Simulation summary

K2NaFeO3 (P-1)
functional: DFT (r2SCAN)
crystal density: 3.06 g/cm³
E_hull (compound itself excluded from the hull): 29 meV/atom
E_coh: 3.92 eV atom⁻¹

calcium ferrite-type CaAl2O4 (Pnma)
functional: r2SCAN+rVV10
modulus of elasticity in shear: 141 GPa
Young's modulus (Y): 344 GPa